crystal; case; method; remark; result
dangling bond on a germanium atom with two Ge and one O nearest neighbors, in the vicinity of the GeO2/Ge(001) interface; 0.9 Å into the Ge from interface 1, total charge 0, reaction: Ge-F + H2O → Ge-OH + HF; RPBE; "one path at one site in one model; not checked against measurements"; "energy of the initial state relative to the neutral passivated site alone and H2O in the gas 0.52 eV; energy of the transition state relative to the neutral passivated site alone and H2O in the gas 1.25 eV; energy of the final state relative to the neutral passivated site alone and H2O in the gas 0.53 eV"
Si•(O₂Si) dangling bond near the Si(110)/SiO2 boundary; 1.4 Å into the amorphous SiO2 from interface 1, total charge 0, reaction: Si-Cl + H2O → Si-OH + HCl; HSE06; "one path at one site in one model; not checked against measurements"; "energy of the initial state relative to the neutral passivated site alone and H2O in the gas -0.07 eV; energy of the final state relative to the neutral passivated site alone and H2O in the gas -0.07 eV"
dangling bond on a silicon atom with two Si and one O nearest neighbors, in the vicinity of the HfSiO4/Si(001) interface; 0.6 Å into the Si from interface 2, the lower (001) face of Si against HfSiO4, total charge 0, reaction: Si-F + H2O → Si-OH + HF; HISS; "one path at one site in one model; not checked against measurements"; "energy of the initial state relative to the neutral passivated site alone and H2O in the gas -0.64 eV; energy of the transition state relative to the neutral passivated site alone and H2O in the gas 1.46 eV; energy of the final state relative to the neutral passivated site alone and H2O in the gas 0.37 eV"